According to r2SCAN on HSE06 geometries, a substitutional Pt impurity at the Ge site in rutile GeO2 (charge +1, spin 1/2, about D2h symmetry, nucleus: Ge with 6 O at 1.85 to 1.92 Å, 3.48 Å from the atom with the most spin, mean of 4 alike) has a CQ(⁷³Ge) of 14.6 MHz and a Voronoi spin population of the atom of -0.002 electrons.